Q: What does PET-OMat-S (machine-learned potential) give for hexagonal SrLa2Cu3Ag3 [#189]?
A: The formation energy is -0.2 eV/atom.

Q: What does PBEsol give for rhombohedral PbBi2HfO6 [#146]?
A: The formation energy is -1.9 eV/atom.

Q: What does r²SCAN give for trigonal ordered Mo0.25W0.75S1.75Te0.25 [#156] (remark: doubtful: it includes the strain energy of another functional's geometry)?
A: The formation energy is -0.8 eV/atom.

Task: estimate the vdW-DF2 result for triclinic C2H7N3O2 [#2] (remark: doubtful: it includes the strain energy of another functional's geometry).
Answer: formation energy -0.2 eV/atom